Simulation summary

r2SCAN meta-GGA run on RbIO4 [I41/a] finished: mass per unit volume = 4.02 g/cm3, E_compound − E_competing phases = 93 meV per atom, cohesive energy per atom = 2.98 eV atom⁻¹; vs experiment: density = 3.918 g/cm³ (tetragonal, given as specific gravity)
DD-r2SCANH with spin-orbit coupling run on Cs2H6InNa [Fm-3m] finished: DD-r2SCANH minimum direct gap minus fundamental gap = 0.44 eV
r2SCAN+D4 run on Al2Bi3Br7I2Te3 [Cm], no spin finished: mass per unit volume = 4.92 g/cm3
r2SCAN+rVV10 run on As2InK2Na [Ibam] finished: magnetic moment per atom = 0.00 μB/atom
r2SCAN meta-GGA run on BRhY [C2/c] finished: magnetic moment per atom = 0.00 μB/atom
r2SCAN meta-GGA run on ordered W0.75Mo0.25O2 [P3m1] finished: modulus of elasticity in shear = 114 GPa, Young's modulus = 291 GPa
r2SCAN meta-GGA run on tetragonal spinel CuO4Rh2 finished: mass per unit volume = 7.27 g/cm3, E_compound − E_competing phases = 15 meV per atom, cohesive energy per atom = 4.59 eV atom⁻¹, electronic DOS g(EF) = 0.33 per eV per atom
optB86b-vdW run on AuBrI [P-1] finished: ΔHf = -0.02 eV atom⁻¹
r2SCAN+U run on K2MgCrF6 [Cmmm] finished: ΔHf = -3.22 eV atom⁻¹
r2SCAN+rVV10 run on Br2Co5S4 [P-3m1] finished: average volume per atom = 18.6 A^3/atom
DFT (PBE) run on B2MgO6Sr2 [C2/m] finished: mass per unit volume = 4.10 g/cm3, E_compound − E_competing phases = -9 meV per atom, cohesive energy per atom = 6.07 eV atom⁻¹
r2SCAN meta-GGA run on defect chalcopyrite manganese thiogallate finished: modulus of elasticity in shear = 24.4 GPa, Young's modulus = 62 GPa
r2SCAN+rVV10 run on F3Li3O3W [P21/m] finished: modulus of elasticity in shear = 39 GPa, Young's modulus = 97 GPa
DFT (PBE) run on Zr5Te4 [I4/m] finished: magnetic moment per atom = 0.00 μB/atom
DFT (PBE) run on Hf(CN2)2 (hafnium carbodiimide) [C2/c] finished: mass per unit volume = 3.59 g/cm3, E_compound − E_competing phases = 26 meV per atom, cohesive energy per atom = 6.68 eV atom⁻¹
r2SCAN meta-GGA run on Br2Cs2I4Pd [I4/mmm] finished: average volume per atom = 40.1 A^3/atom